We ran WC on Ni-site Mn (MnNi) (9-fold site) in a sheet of TaNi2Te3 (1 in every 12 substituted) (remark: doubtful: the result may have an error that comes from the set-up or the analysis) and found that its vacuum work function is 4.5 eV. When a (101)-oriented AgCu9 surface (P4/mmm) (7.7 Å thick film) is calculated with HSEsol, the vacuum work function is 4.4 eV. We ran HSE06+D3(BJ) on a sheet of PtTa2S4Se2 (C2/m) (2 layers) (remark: doubtful) and found that its vacuum work function is 5.3 eV. When a (11-20)-oriented Au3Ag2In4 surface (P3m1) (9.0 Å thick film) is calculated with PBEsol, the vacuum work function is 4.4 eV.